Computed values

Q: What does r2SCAN+U give for Mn1 O4 V1 (Imma) (at a temperature of 600 K)?
A: The lattice thermal conductivity within one 100 nm grain (a) is 7.5 W/(m K), the lattice thermal conductivity within one 100 nm grain (b) is 5.6 W/(m K) and the lattice thermal conductivity within one 100 nm grain (c) is 1.7 W/(m K).

Task: estimate the DFT-r2SCAN result for Hf2 O6 Ti1 (P42/mnm) (at a temperature of 600 K).
Answer: lattice thermal conductivity within one 100 nm grain (a) 2.9 W/(m K), lattice thermal conductivity within one 100 nm grain (b) 2.9 W/(m K) and lattice thermal conductivity within one 100 nm grain (c) 3.3 W/(m K)

Task: estimate the DFT-r2SCAN result for Cr3 Mg2 S8 Ti1 (R-3m) (at a temperature of 300 K).
Answer: lattice thermal conductivity within one 100 nm grain (a) 6.3 W/(m K), lattice thermal conductivity within one 100 nm grain (b) 6.3 W/(m K) and lattice thermal conductivity within one 100 nm grain (c) 5.9 W/(m K)

Q: What does r2SCAN+U+rVV10 give for Co1 Mn5 O12 (C2/m) (at a temperature of 300 K)?
A: The lattice thermal conductivity within one 100 nm grain (a) is 79 W/(m K), the lattice thermal conductivity within one 100 nm grain (b) is 70 W/(m K) and the lattice thermal conductivity within one 100 nm grain (c) is 4.5 W/(m K).

Q: What does DFT-r2SCAN give for Cu1 P2 (P21/c) (at a temperature of 300 K)?
A: The lattice thermal conductivity within one 100 nm grain (a) is 1.9 W/(m K), the lattice thermal conductivity within one 100 nm grain (b) is 1.8 W/(m K) and the lattice thermal conductivity within one 100 nm grain (c) is 2.0 W/(m K).

Task: estimate the DFT-r2SCAN result for B2 C6 Ca1 (Fmm2) (at a temperature of 600 K).
Answer: lattice thermal conductivity within one 100 nm grain (a) 55 W/(m K), lattice thermal conductivity within one 100 nm grain (b) 3.5 W/(m K) and lattice thermal conductivity within one 100 nm grain (c) 48 W/(m K)

Q: What does r2SCAN+U give for Gd1 Ge2 Mn1 O7 (Cmme) (at a temperature of 300 K)?
A: The lattice thermal conductivity within one 100 nm grain (a) is 4.1 W/(m K), the lattice thermal conductivity within one 100 nm grain (b) is 3.9 W/(m K) and the lattice thermal conductivity within one 100 nm grain (c) is 5.4 W/(m K).

Task: estimate the DFT-r2SCAN result for BeGeAsP (Cc) (at 300 K).
Answer: lattice thermal conductivity within one 100 nm grain (a) 14 W/(m K), lattice thermal conductivity within one 100 nm grain (b) 13 W/(m K) and lattice thermal conductivity within one 100 nm grain (c) 14 W/(m K)

Q: What does r2SCAN+rVV10 give for Co1 Cs1 Ho1 Se3 (Cmcm) (at a temperature of 300 K)?
A: The lattice thermal conductivity within one 100 nm grain (a) is 2.3 W/(m K), the lattice thermal conductivity within one 100 nm grain (b) is 0.53 W/(m K) and the lattice thermal conductivity within one 100 nm grain (c) is 1.1 W/(m K).

Q: What does DFT-r2SCAN give for Cu2 S3 Si1 Te1 Zn1 (Cm) (at a temperature of 300 K)?
A: The lattice thermal conductivity within one 100 nm grain (a) is 2.6 W/(m K), the lattice thermal conductivity within one 100 nm grain (b) is 2.3 W/(m K) and the lattice thermal conductivity within one 100 nm grain (c) is 2.4 W/(m K).

Task: estimate the r2SCAN+rVV10 result for ordered MgTe0.75Se0.25 (R3m) (at a temperature of 300 K).
Answer: lattice thermal conductivity within one 100 nm grain (a) 5.4 W/(m K), lattice thermal conductivity within one 100 nm grain (b) 5.4 W/(m K) and lattice thermal conductivity within one 100 nm grain (c) 3.5 W/(m K)

Q: What does r2SCAN+rVV10 give for Mn1 Ni1 S4 (C2/m) (at a temperature of 300 K) (remark: metallic, and in good metals electrons carry most of the heat; the lattice part leaves out scattering by electrons, so may be too high)?
A: The lattice thermal conductivity within one 100 nm grain (a) is 6.5 W/(m K), the lattice thermal conductivity within one 100 nm grain (b) is 33 W/(m K) and the lattice thermal conductivity within one 100 nm grain (c) is 25 W/(m K).